## amorphous InGaZnO<sub>4</sub>, O atom (of a hydroxyl; neighbours Ga at 2.00 Å (which has 5 O), In at 2.28 Å (5 O); H at 0.982 Å; 0.98 Å from the defect) at interstitial H (charge +1; as a hydroxyl; nearest metals Ga at 2.4 Å, In at 2.6 Å, Ga at 2.8 Å, Ga at 2.9 Å and Zn at 3.0 Å)
r2SCAN with half a core hole results
remark: such values missed their lab check; a learned potential made the glass; includes a lasting rearrangement of the glass
shift in the O K-edge absorption threshold with respect to the same atom without the defect: 1.74 eV
ΔE<sub>centroid</sub> (O K-edge XAS, relative to the same atom without the defect): 1.11 eV

## Mo(110) (clean surface), tricarbonyl(cycloheptatriene)molybdenum adsorbed on a full inhibitor layer of ethanol (bound by EtOH → C2H5O* + ½ H2; 5.9 per nm²), 1.54 nm² surface unit cell
rev-vdW-DF2//r2SCAN+rVV10 results
remark: not checked against measurements; it binds more strongly between the inhibitors
adsorption energy for molecular (undissociated) adsorption, negative if favorable: -0.51 eV

## diamond cubic Si [Fd-3m], Al on Si's site next to a vacancy of Si, charge 0, spin 1/2, about C2h symmetry, nucleus: Al with 6 Si at 2.75 to 2.80 Å, part of the defect, 2.75 Å from the atom with the most spin
DD-PBE0 on HSE06 geometries results
remark: sensitive to the k-mesh; the isotropic part lacks core polarization
isotropic hyperfine parameter a for ²⁷Al: -54.0 MHz
²⁷Al anisotropic hyperfine constant b (A∥ = a + 2b): -0.60 MHz

## densified form of amorphous SiO<sub>2</sub>, one NO molecule, diffusion bottleneck of a single cell, in an Si9O9 ring, centered 2.04 Å from the closest atom of the guest-free glass, closest contact d(N–O) = 2.23 Å
r2SCAN+rVV10 results
remark: not checked against measurements; the glass is a bond-switching model; the search can miss sites where the gas takes an electron or reacts
permeation barrier (highest point on the lowest-barrier path through the glass, relative to the free gas): 1.48 eV
migration energy E<sub>m</sub> (deepest site to the peak of the lowest-barrier path across the glass): 1.68 eV
ΔZPE (permeation barrier): 0.06 eV